HSE06 on r2SCAN+rVV10 geometries run on 180° domain wall on the (100) plane in tetragonal Pb0.667Ca0.333TiO3, one random arrangement of 180 sites (remark: not checked against measurements; the walls aren't all flat; may not be converged with the cell's length) finished: mean barrier for uniform one-step translation of the domain wall without kinks or nuclei = 176 mJ/m²